Calculated properties

- Si (001) (2×1 phase, H-capped elsewhere), band of the rock of GeH3 bonded to Ge (2 modes per cell) at the reacting site before the step GeH3* → GeH* + H2(g) (at the two atoms of one dimer (Ge-GeH3 and Ge-H)), 2.4 nm² supercell: r2SCAN+rVV10 (remark: not checked against measurements; this method's intensities are noisy on Si and Ge, and weak ones by twofold or more) I_IR per cell (E ⊥ surface) 1.3 km/mol
- aqueous Si((CH2)3NH2)(OH)2-OSiH3, prior to attack on the bond marked by the dash: B3LYP-D4/C-PCM interatomic distance r(Si-O) for the bond to the departing group 1.643 Å